| Formula | Symmetry | System | Method | Remark | E_bind (> 0 attractive, < 0 repulsive) [eV] |
|---|---|---|---|---|---|
| hexagonal Ru | P63/mmc | C_i-O_i defect pair, 96-site supercell, 2.19 Å apart, sharing 3 host neighbours, C beside 6 Ru, O beside 4 Ru | RPBE on rescaled r2SCAN geometries | not checked against measurements; may not be converged with the cell's size | -1.424 |
| cubic Mo | Im-3m | H_i-O_i defect pair, 108-site supercell, 2.29 Å apart, sharing 1 host neighbour, H beside 4 Mo, O beside 4 Mo | RPBE on rescaled r2SCAN geometries | not checked against measurements | 0.211 |